KGeP (P3m1); PET-MAD-S 1.6+D3(BJ) (machine-learned potential); elastic tensor component C44: 28.88 GPa; Poisson's ratio νH in the Hill approximation: 0.221; longitudinal sound speed in the polycrystalline material: 5.005 km/s; transverse sound velocity vt of the polycrystalline aggregate: 2.994 km/s; θD from elastic constants: 339.3 K
Ag₂HgSiS₄ (I-42m); PET-OMAD-S (machine-learned potential); elastic tensor component C44: 23.48 GPa; Poisson's ratio νH in the Hill approximation: 0.368; longitudinal sound speed in the polycrystalline material: 4.060 km/s; transverse sound velocity vt of the polycrystalline aggregate: 1.853 km/s; θD from elastic constants: 223.0 K
Rh₆MgSi₄ (P-6m2); PET-MAD-S 1.6 (machine-learned potential); elastic tensor component C44: 84.51 GPa; Poisson's ratio νH in the Hill approximation: 0.344; longitudinal sound speed in the polycrystalline material: 5.894 km/s; transverse sound velocity vt of the polycrystalline aggregate: 2.875 km/s; θD from elastic constants: 398.8 K
GaZrSc₂O (P4/mmm); MACE-MPA-0 (machine-learned potential); elastic tensor component C44: 56.77 GPa; Poisson's ratio νH in the Hill approximation: 0.270; longitudinal sound speed in the polycrystalline material: 6.062 km/s; transverse sound velocity vt of the polycrystalline aggregate: 3.405 km/s; θD from elastic constants: 438.5 K
ZnRb₂Cl₂Br₂ (I4/mmm); MACE-MPA-0 (machine-learned potential); elastic tensor component C44: 5.00 GPa; Poisson's ratio νH in the Hill approximation: 0.295; longitudinal sound speed in the polycrystalline material: 2.727 km/s; transverse sound velocity vt of the polycrystalline aggregate: 1.470 km/s; θD from elastic constants: 154.0 K
Au₃Ag₃O₄ (R-3m); SevenNet-l3i5 (machine-learned potential); elastic tensor component C44: 5.04 GPa; Γ-point frequency of the computational cell's topmost phonon branch: 549.5 cm⁻¹; mixing enthalpy with respect to R-3m Au₃O₂ and R-3m Ag₃O₂: -0.173 meV atom⁻¹; Poisson's ratio νH in the Hill approximation: 0.409; longitudinal sound speed in the polycrystalline material: 2.421 km/s; transverse sound velocity vt of the polycrystalline aggregate: 0.948 km/s
RuPdF₆ (R-3); PBEsol; elastic tensor component C44: 38.00 GPa; Poisson's ratio νH in the Hill approximation: 0.246; longitudinal sound speed in the polycrystalline material: 3.568 km/s; transverse sound velocity vt of the polycrystalline aggregate: 2.071 km/s; θD from elastic constants: 292.4 K
VTa2N3 (R32); PET-MAD-S 1.6 (machine-learned potential); elastic tensor component C44: 205.6 GPa; Poisson's ratio νH in the Hill approximation: 0.238; longitudinal sound speed in the polycrystalline material: 7.125 km/s; transverse sound velocity vt of the polycrystalline aggregate: 4.178 km/s; θD from elastic constants: 636.6 K
titanium monoselenide (P-6m2); PET-OMAD-S (machine-learned potential); elastic tensor component C44: 122.9 GPa; Poisson's ratio νH in the Hill approximation: 0.206; longitudinal sound speed in the polycrystalline material: 6.097 km/s; transverse sound velocity vt of the polycrystalline aggregate: 3.709 km/s; θD from elastic constants: 479.5 K
NbRu2Cu (Fm-3m); HSE06; elastic tensor component C44: 105.9 GPa; Poisson's ratio νH in the Hill approximation: 0.357
AgAuBr₆ (P312); PBEsol; elastic tensor component C44: 7.45 GPa; Poisson's ratio νH in the Hill approximation: 0.382; longitudinal sound speed in the polycrystalline material: 2.618 km/s; transverse sound velocity vt of the polycrystalline aggregate: 1.146 km/s; θD from elastic constants: 129.6 K
MgP2O6 (P-31m); PET-OMAD-S (machine-learned potential); elastic tensor component C44: 71.46 GPa; Poisson's ratio νH in the Hill approximation: 0.232; longitudinal sound speed in the polycrystalline material: 9.226 km/s; transverse sound velocity vt of the polycrystalline aggregate: 5.447 km/s; θD from elastic constants: 872.5 K
Hf2AlC (R3m); SevenNet-0 (machine-learned potential); elastic tensor component C44: 43.33 GPa; Poisson's ratio νH in the Hill approximation: 0.328; longitudinal sound speed in the polycrystalline material: 4.481 km/s; transverse sound velocity vt of the polycrystalline aggregate: 2.267 km/s; θD from elastic constants: 295.1 K
GaCu₃Mg₄ (P4/mmm); SevenNet-l3i5 (machine-learned potential); elastic tensor component C44: 27.88 GPa; Poisson's ratio νH in the Hill approximation: 0.379; longitudinal sound speed in the polycrystalline material: 4.377 km/s; transverse sound velocity vt of the polycrystalline aggregate: 1.934 km/s; θD from elastic constants: 255.4 K
Ag₃PtTa₂ (R-3m); PET-MAD-S 1.6 (machine-learned potential); elastic tensor component C44: 61.24 GPa; Poisson's ratio νH in the Hill approximation: 0.341; longitudinal sound speed in the polycrystalline material: 4.369 km/s; transverse sound velocity vt of the polycrystalline aggregate: 2.146 km/s; θD from elastic constants: 278.4 K
SnLa₂CaO (P4/mmm); SevenNet-l3i5 (machine-learned potential); elastic tensor component C44: 28.80 GPa; Poisson's ratio νH in the Hill approximation: 0.334; longitudinal sound speed in the polycrystalline material: 3.803 km/s; transverse sound velocity vt of the polycrystalline aggregate: 1.898 km/s; θD from elastic constants: 216.8 K